Relaxed structures from a DFT study of interstitial Au at the 90° Shockley partial in Si (Fd-3m)

They can include metastable forms and reference structures, such as a clean host or a free molecule. Learned potentials proposed many of the starting structures, and made any amorphous part.

The defect in the dipole's cell (AuSi576, charge +3), relaxed in r2SCAN:
577
Lattice="18.8433 -18.9121 -0.0004 21.0148 18.9121 -0.0003 0 0 15.3992" pbc="T T T"
Si 16.452 -12.985 0.048
Si 23.081 -12.99 0.045
Si 18.669 -12.201 0.04
Si 25.256 -12.156 0.036
Si 11.923 -9.851 0.032
Si 14.164 -9.052 -0.001
Si 9.707 -5.789 0.047
Si 30.697 5.81 0.033
Si 26.254 9.068 0.002
Si 28.495 9.86 0.032
Si 15.176 12.161 0.034
Si 21.759 12.215 0.04
Si 17.35 12.996 0.042
Si 23.975 13.001 0.049
Si 21.008 -16.15 0.104
Si 16.564 -15.345 0.092
Si 7.478 -6.654 0.052
Si 9.698 -3.374 0.068
Si 31.774 -2.882 0.101
Si 5.075 -2.749 0.11
Si 35.367 2.759 0.113
Si 8.647 2.894 0.13
Si 30.749 3.376 0.083
Si 4.346 3.568 0.103
Si 32.943 6.657 0.05
Si 17.254 15.35 0.102
Si 23.876 15.362 0.094
Si 19.431 16.161 0.102
Si 37.963 -0.391 0.193
Si 2.488 0.404 0.194
Si 4.743 -0.394 0.261
Si 35.712 0.408 0.265
Si 31.32 -0.608 0.52
Si 9.09 0.617 0.532
Si 11.358 0.625 1.421
Si 29.024 -0.653 1.568
Si 15.738 -0.398 1.685
Si 17.998 0.393 1.748
Si 24.625 0.422 1.735
Si 26.363 -5.934 1.843
Si 26.409 -3.598 1.817
Si 13.148 -3.475 1.821
Si 19.894 -3.54 1.825
Si 28.627 -2.939 1.812
Si 15.446 -2.744 1.816
Si 22.128 -2.737 1.818
Si 22.376 -0.383 1.767
Si 18.281 2.743 1.811
Si 24.949 2.772 1.835
Si 11.774 2.907 1.779
Si 13.987 3.594 1.796
Si 20.513 3.552 1.825
Si 14.052 5.933 1.839
Si 15.29 -9.835 1.929
Si 21.941 -9.844 1.917
Si 28.519 -9.795 1.861
Si 17.522 -9.054 1.916
Si 24.139 -9.041 1.906
Si 30.739 -6.784 1.855
Si 17.555 -6.69 1.874
Si 24.156 -6.697 1.866
Si 13.084 -5.855 1.877
Si 19.787 -5.902 1.865
Si 27.229 3.568 1.932
Si 20.63 5.913 1.865
Si 27.321 5.926 1.913
Si 16.258 6.699 1.86
Si 22.859 6.707 1.877
Si 9.685 6.8 1.856
Si 16.285 9.044 1.903
Si 22.9 9.071 1.918
Si 11.904 9.811 1.859
Si 18.481 9.851 1.915
Si 25.13 9.855 1.932
Si 17.697 -16.14 2.026
Si 19.898 -15.349 2.021
Si 13.089 -13.012 1.983
Si 19.782 -12.991 1.972
Si 15.316 -12.206 1.966
Si 21.982 -12.2 1.964
Si 10.815 -9.022 1.959
Si 10.828 -6.619 1.96
Si 32.918 -5.975 1.953
Si 6.324 -5.886 1.982
Si 32.858 -3.638 2.02
Si 6.251 -3.514 2.021
Si 34.994 -2.758 2.029
Si 8.471 -2.65 2.029
Si 31.975 2.666 2.04
Si 5.44 2.767 2.039
Si 34.195 3.531 2.024
Si 7.57 3.661 2.041
Si 7.506 5.992 1.968
Si 29.593 6.637 1.965
Si 29.612 9.042 1.958
Si 18.448 12.208 1.961
Si 25.111 12.225 1.968
Si 20.647 13.003 1.97
Si 20.541 15.362 2.019
Si 22.742 16.153 2.026
Si 1.42 -0.398 2.113
Si 39.03 0.412 2.111
Si 34.622 -0.413 2.195
Si 5.811 0.421 2.208
Si 8.089 -0.315 2.392
Si 32.34 0.329 2.371
Si 12.371 -0.308 3.415
Si 28.014 0.325 3.504
Si 25.728 -0.396 3.615
Si 14.663 0.403 3.587
Si 16.547 -3.539 3.748
Si 23.193 -3.53 3.749
Si 18.807 -2.753 3.747
Si 25.412 -2.74 3.732
Si 12.025 -2.649 3.739
Si 19.065 -0.399 3.685
Si 21.312 0.414 3.697
Si 14.994 2.747 3.715
Si 17.215 3.534 3.738
Si 10.771 3.756 3.728
Si 18.634 -9.838 3.847
Si 25.223 -9.825 3.837
Si 27.421 -9.051 3.789
Si 14.167 -9.047 3.849
Si 20.849 -9.049 3.837
Si 14.195 -6.666 3.807
Si 20.88 -6.688 3.795
Si 27.423 -6.732 3.773
Si 29.646 -6.065 3.775
Si 16.448 -5.903 3.794
Si 23.094 -5.888 3.786
Si 29.653 -3.764 3.753
Si 28.399 2.667 3.778
Si 21.594 2.766 3.752
Si 23.849 3.562 3.764
Si 17.325 5.891 3.78
Si 23.963 5.926 3.802
Si 10.777 6.061 3.771
Si 12.997 6.739 3.766
Si 19.537 6.698 3.793
Si 26.208 6.714 3.836
Si 13.001 9.06 3.787
Si 19.575 9.059 3.835
Si 15.199 9.835 3.827
Si 21.789 9.853 3.847
Si 16.563 -15.346 3.943
Si 16.452 -12.985 3.898
Si 23.08 -12.992 3.896
Si 18.669 -12.201 3.89
Si 25.255 -12.159 3.886
Si 11.928 -9.845 3.883
Si 7.479 -6.652 3.902
Si 9.708 -5.787 3.897
Si 9.698 -3.373 3.918
Si 30.731 3.391 3.921
Si 30.718 5.805 3.898
Si 32.949 6.669 3.902
Si 26.25 9.085 3.863
Si 28.495 9.863 3.884
Si 15.171 12.172 3.873
Si 21.761 12.215 3.888
Si 17.347 13.001 3.888
Si 23.976 13.001 3.899
Si 17.247 15.356 3.944
Si 23.879 15.362 3.942
Si 19.427 16.162 3.948
Si 21.009 -16.151 3.954
Si 31.777 -2.885 3.96
Si 5.077 -2.749 3.958
Si 37.95 -0.391 4.035
Si 2.494 0.404 4.042
Si 35.365 2.76 3.96
Si 8.646 2.894 3.979
Si 4.346 3.567 3.953
Si 4.747 -0.393 4.11
Si 35.691 0.404 4.097
Si 31.332 -0.607 4.361
Si 9.089 0.617 4.381
Si 29.075 -0.618 5.31
Si 11.357 0.625 5.27
Si 15.735 -0.397 5.538
Si 28.649 -2.901 5.645
Si 22.399 -0.382 5.608
Si 17.994 0.394 5.604
Si 24.655 0.414 5.556
Si 11.773 2.908 5.629
Si 13.986 3.595 5.645
Si 28.519 -9.8 5.713
Si 30.742 -6.795 5.709
Si 17.556 -6.689 5.724
Si 24.163 -6.692 5.716
Si 13.084 -5.855 5.728
Si 19.788 -5.9 5.716
Si 26.369 -5.924 5.692
Si 26.433 -3.585 5.658
Si 13.147 -3.475 5.672
Si 19.895 -3.539 5.677
Si 15.445 -2.743 5.667
Si 22.129 -2.734 5.669
Si 18.278 2.744 5.664
Si 24.967 2.759 5.674
Si 27.267 3.5 5.697
Si 20.51 3.554 5.679
Si 14.051 5.934 5.688
Si 20.627 5.914 5.717
Si 27.335 5.88 5.739
Si 16.258 6.697 5.705
Si 22.857 6.709 5.729
Si 9.685 6.797 5.707
Si 16.286 9.041 5.743
Si 11.906 9.803 5.712
Si 13.091 -13.012 5.831
Si 19.783 -12.99 5.821
Si 15.317 -12.206 5.817
Si 21.984 -12.198 5.813
Si 15.292 -9.835 5.779
Si 21.944 -9.841 5.767
Si 17.523 -9.054 5.767
Si 10.814 -9.022 5.809
Si 24.141 -9.037 5.756
Si 10.827 -6.619 5.81
Si 32.922 -5.985 5.804
Si 6.323 -5.884 5.832
Si 7.505 5.99 5.819
Si 29.594 6.638 5.81
Si 29.61 9.041 5.809
Si 22.899 9.073 5.77
Si 18.481 9.851 5.761
Si 25.126 9.865 5.789
Si 18.449 12.208 5.805
Si 25.109 12.232 5.822
Si 20.648 13.003 5.817
Si 17.699 -16.139 5.874
Si 19.899 -15.348 5.87
Si 32.863 -3.652 5.868
Si 6.25 -3.512 5.871
Si 34.994 -2.76 5.877
Si 8.471 -2.65 5.879
Si 39.032 0.413 5.948
Si 31.962 2.661 5.874
Si 5.439 2.766 5.89
Si 34.185 3.528 5.867
Si 7.57 3.659 5.892
Si 20.544 15.361 5.862
Si 22.744 16.153 5.873
Si 1.421 -0.398 5.956
Si 34.629 -0.412 6.045
Si 5.811 0.42 6.059
Si 8.089 -0.314 6.242
Si 32.348 0.322 6.213
Si 12.368 -0.308 7.265
Si 28.042 0.327 7.268
Si 25.75 -0.39 7.444
Si 14.659 0.404 7.438
Si 19.076 -0.398 7.534
Si 21.329 0.412 7.538
Si 27.422 -9.049 7.639
Si 20.883 -6.686 7.645
Si 27.426 -6.729 7.621
Si 29.647 -6.057 7.62
Si 16.449 -5.902 7.644
Si 23.098 -5.884 7.635
Si 29.656 -3.753 7.589
Si 16.549 -3.538 7.598
Si 23.204 -3.526 7.595
Si 18.808 -2.751 7.597
Si 25.426 -2.734 7.573
Si 12.023 -2.649 7.588
Si 14.991 2.748 7.565
Si 28.397 2.665 7.605
Si 21.604 2.764 7.597
Si 17.21 3.538 7.588
Si 23.863 3.557 7.601
Si 10.772 3.755 7.579
Si 17.321 5.897 7.631
Si 23.968 5.92 7.647
Si 10.776 6.059 7.622
Si 12.997 6.735 7.618
Si 19.534 6.701 7.643
Si 13.002 9.055 7.64
Si 16.455 -12.983 7.747
Si 23.08 -12.991 7.745
Si 18.672 -12.199 7.74
Si 25.255 -12.158 7.736
Si 11.929 -9.845 7.732
Si 18.636 -9.836 7.697
Si 25.224 -9.824 7.686
Si 14.167 -9.046 7.699
Si 20.852 -9.047 7.686
Si 14.196 -6.665 7.657
Si 9.707 -5.787 7.747
Si 30.718 5.803 7.742
Si 26.22 6.69 7.663
Si 32.949 6.669 7.748
Si 19.572 9.061 7.684
Si 26.255 9.069 7.703
Si 15.205 9.818 7.672
Si 21.786 9.855 7.697
Si 28.494 9.865 7.731
Si 15.184 12.147 7.711
Si 21.759 12.217 7.738
Si 17.353 12.995 7.734
Si 21.008 -16.151 7.804
Si 16.563 -15.344 7.79
Si 7.477 -6.651 7.752
Si 9.697 -3.373 7.768
Si 31.787 -2.895 7.805
Si 5.075 -2.749 7.809
Si 35.366 2.761 7.801
Si 8.646 2.893 7.83
Si 30.729 3.388 7.757
Si 4.346 3.567 7.804
Si 23.973 13.005 7.751
Si 17.259 15.35 7.784
Si 23.875 15.364 7.794
Si 19.436 16.161 7.793
Si 37.97 -0.392 7.876
Si 2.489 0.404 7.89
Si 35.724 0.408 7.929
Si 4.744 -0.394 7.96
Si 31.342 -0.615 8.189
Si 9.089 0.617 8.233
Si 29.07 -0.61 9.097
Si 11.357 0.625 9.122
Si 15.735 -0.397 9.385
Si 17.994 0.395 9.447
Si 24.679 0.414 9.395
Si 26.373 -5.919 9.54
Si 26.443 -3.58 9.502
Si 13.146 -3.475 9.521
Si 19.9 -3.537 9.524
Si 28.66 -2.891 9.487
Si 15.444 -2.743 9.515
Si 22.136 -2.732 9.514
Si 22.415 -0.381 9.453
Si 18.278 2.745 9.509
Si 24.969 2.76 9.519
Si 11.773 2.907 9.48
Si 27.267 3.501 9.532
Si 13.986 3.594 9.498
Si 20.51 3.553 9.519
Si 14.051 5.933 9.54
Si 15.293 -9.833 9.628
Si 21.945 -9.84 9.617
Si 28.519 -9.798 9.562
Si 17.524 -9.052 9.616
Si 24.143 -9.035 9.605
Si 30.742 -6.789 9.555
Si 17.558 -6.687 9.574
Si 24.166 -6.689 9.564
Si 32.937 -6.02 9.638
Si 13.083 -5.855 9.577
Si 19.79 -5.899 9.565
Si 20.628 5.914 9.564
Si 27.334 5.879 9.581
Si 29.592 6.642 9.65
Si 16.257 6.701 9.56
Si 22.858 6.708 9.573
Si 9.685 6.798 9.557
Si 16.284 9.046 9.601
Si 22.899 9.071 9.617
Si 11.904 9.807 9.561
Si 18.48 9.851 9.614
Si 25.129 9.855 9.631
Si 17.696 -16.139 9.723
Si 19.898 -15.347 9.72
Si 13.094 -13.01 9.677
Si 19.783 -12.989 9.671
Si 15.32 -12.204 9.665
Si 21.984 -12.197 9.664
Si 10.814 -9.022 9.657
Si 10.827 -6.619 9.66
Si 6.322 -5.885 9.682
Si 32.9 -3.7 9.68
Si 6.249 -3.513 9.722
Si 35.012 -2.77 9.715
Si 8.47 -2.651 9.729
Si 31.969 2.664 9.707
Si 5.439 2.766 9.739
Si 34.189 3.531 9.712
Si 7.57 3.66 9.742
Si 7.505 5.991 9.668
Si 29.609 9.043 9.655
Si 18.448 12.207 9.657
Si 25.11 12.225 9.669
Si 20.647 13.003 9.669
Si 20.541 15.361 9.715
Si 22.741 16.154 9.726
Si 1.421 -0.397 9.81
Si 39.032 0.413 9.8
Si 34.671 -0.418 9.864
Si 5.809 0.42 9.909
Si 32.415 0.328 9.992
Si 8.087 -0.315 10.093
Si 12.37 -0.309 11.115
Si 28.054 0.343 11.066
Si 25.764 -0.393 11.291
Si 14.662 0.403 11.287
Si 29.672 -3.742 11.436
Si 16.548 -3.538 11.446
Si 23.205 -3.525 11.442
Si 18.807 -2.752 11.443
Si 25.428 -2.733 11.414
Si 12.024 -2.65 11.439
Si 19.071 -0.399 11.377
Si 21.322 0.412 11.374
Si 14.994 2.747 11.415
Si 28.399 2.672 11.446
Si 21.594 2.764 11.441
Si 17.215 3.537 11.438
Si 23.849 3.558 11.437
Si 10.771 3.756 11.429
Si 18.636 -9.837 11.546
Si 25.225 -9.822 11.536
Si 14.167 -9.047 11.548
Si 20.852 -9.046 11.536
Si 27.423 -9.047 11.489
Si 14.195 -6.666 11.506
Si 20.884 -6.685 11.494
Si 27.427 -6.726 11.469
Si 29.647 -6.049 11.468
Si 16.448 -5.903 11.492
Si 23.1 -5.883 11.483
Si 17.323 5.895 11.482
Si 23.964 5.921 11.493
Si 10.777 6.061 11.472
Si 12.996 6.739 11.468
Si 19.536 6.699 11.493
Si 26.217 6.688 11.507
Si 13.001 9.06 11.49
Si 19.574 9.06 11.535
Si 15.201 9.829 11.531
Si 21.788 9.853 11.546
Si 16.562 -15.345 11.641
Si 16.453 -12.984 11.596
Si 23.081 -12.99 11.595
Si 18.671 -12.199 11.59
Si 25.256 -12.157 11.586
Si 11.929 -9.845 11.581
Si 7.477 -6.653 11.602
Si 9.707 -5.789 11.597
Si 9.697 -3.374 11.618
Si 31.845 -2.977 11.615
Si 35.364 2.757 11.647
Si 30.732 3.403 11.586
Si 30.717 5.812 11.58
Si 32.95 6.669 11.595
Si 26.254 9.067 11.551
Si 28.493 9.861 11.58
Si 15.176 12.164 11.578
Si 21.759 12.215 11.589
Si 17.351 12.995 11.588
Si 23.975 13.001 11.599
Si 17.254 15.348 11.638
Si 23.875 15.362 11.644
Si 19.432 16.16 11.648
Si 21.008 -16.15 11.654
Si 5.074 -2.749 11.659
Si 37.968 -0.392 11.732
Si 2.488 0.404 11.743
Si 8.646 2.894 11.68
Si 4.346 3.568 11.653
Si 4.743 -0.394 11.811
Si 35.715 0.402 11.779
Si 31.5 -0.698 11.916
Si 9.089 0.617 12.082
Si 29.271 -0.659 12.733
Si 11.357 0.625 12.971
Si 15.738 -0.398 13.235
Si 24.648 0.425 13.212
Si 26.457 -3.554 13.344
Si 28.683 -2.857 13.344
Si 22.395 -0.384 13.293
Si 17.998 0.394 13.297
Si 11.774 2.907 13.329
Si 13.987 3.594 13.346
Si 28.519 -9.796 13.412
Si 30.74 -6.783 13.406
Si 17.554 -6.69 13.422
Si 24.173 -6.679 13.413
Si 13.083 -5.856 13.427
Si 19.787 -5.902 13.413
Si 26.383 -5.902 13.389
Si 13.147 -3.476 13.371
Si 19.894 -3.54 13.372
Si 15.445 -2.744 13.365
Si 22.129 -2.736 13.359
Si 18.282 2.744 13.361
Si 24.939 2.767 13.362
Si 27.228 3.497 13.362
Si 20.515 3.552 13.372
Si 14.052 5.933 13.389
Si 20.63 5.913 13.415
Si 27.325 5.876 13.43
Si 16.258 6.7 13.41
Si 22.86 6.706 13.424
Si 9.685 6.799 13.407
Si 11.904 9.811 13.412
Si 13.086 -13.014 13.528
Si 19.784 -12.988 13.521
Si 15.316 -12.209 13.516
Si 21.985 -12.195 13.513
Si 15.289 -9.837 13.477
Si 21.948 -9.836 13.466
Si 17.521 -9.055 13.466
Si 10.812 -9.026 13.507
Si 24.147 -9.028 13.455
Si 10.826 -6.621 13.51
Si 32.927 -5.993 13.515
Si 6.323 -5.886 13.532
Si 31.969 2.664 13.523
Si 7.506 5.992 13.518
Si 29.585 6.633 13.492
Si 16.284 9.045 13.453
Si 29.607 9.038 13.506
Si 22.9 9.07 13.467
Si 18.481 9.852 13.464
Si 25.13 9.854 13.48
Si 18.448 12.208 13.51
Si 25.11 12.224 13.519
Si 20.647 13.003 13.52
Si 17.697 -16.139 13.573
Si 19.899 -15.347 13.57
Si 32.875 -3.664 13.576
Si 6.249 -3.514 13.571
Si 35.009 -2.776 13.579
Si 8.47 -2.651 13.579
Si 5.439 2.767 13.589
Si 34.207 3.526 13.569
Si 7.57 3.66 13.591
Si 20.541 15.361 13.567
Si 22.741 16.153 13.576
Si 1.417 -0.398 13.662
Si 34.704 -0.426 13.746
Si 39.026 0.413 13.657
Si 32.415 0.278 13.827
Si 5.809 0.42 13.759
Si 8.088 -0.315 13.942
Au 29.879 0.991 14.386
Si 12.37 -0.308 14.964
Si 14.662 0.403 15.136
Si 19.075 -0.4 15.228
Si 25.587 -0.435 15.152
Si 21.328 0.412 15.231
Si 27.422 -9.045 15.337
Si 20.876 -6.693 15.343
Si 27.424 -6.723 15.319
Si 29.644 -6.046 15.318
Si 16.447 -5.905 15.343
Si 23.089 -5.897 15.333
Si 29.646 -3.736 15.296
Si 16.548 -3.54 15.296
Si 23.181 -3.543 15.291
Si 18.808 -2.753 15.294
Si 25.404 -2.778 15.271
Si 12.024 -2.65 15.288
Si 14.994 2.747 15.264
Si 21.6 2.764 15.297
Si 17.215 3.536 15.287
Si 23.857 3.561 15.303
Si 10.772 3.756 15.278
Si 17.324 5.895 15.331
Si 23.966 5.923 15.347
Si 10.777 6.061 15.321
Si 12.997 6.738 15.317
Si 19.537 6.699 15.343
Si 13.001 9.059 15.338
Si 18.633 -9.84 15.396
Si 25.224 -9.821 15.385
Si 20.848 -9.052 15.385
Si 14.193 -6.669 15.356
Si 27.74 0.428 15.397
Si 28.245 2.761 15.369
Si 26.218 6.688 15.364
Si 19.574 9.06 15.385
Si 15.202 9.827 15.382
Si 21.788 9.853 15.396
